Compound; Space group; Case; Theory; Remark; Result
Sn4GeS5Se5; P3m1; -; PET-OMat-S+D3(BJ) (machine-learned potential); -; E_form -0.38 eV atom⁻¹
orthorhombic Mo5WC6; Amm2, #38; -; MACE-MPA-0 (machine-learned potential); -; wavenumber of the lowest-lying optical phonon at the Brillouin zone centre (negative if imaginary) 127.0 cm^-1
SnSSe; -; 2D form; HSE06@PBE; doubtful; conduction band minimum below the vacuum level 4.92 eV
In4TeSeS2; P3m1; +1.5% biaxial strain in the (0001) plane; PBE+D3(BJ); -; "a-axis length 4.099 Å; lattice parameter c 16.45 Å; volumetric mass density 5.065 g/cc; mean nearest-neighbour (NN) spacing 2.665 Å; minimum first-shell distance around S 2.592 Å; largest S–ligand distance in the first coordination shell 2.594 Å"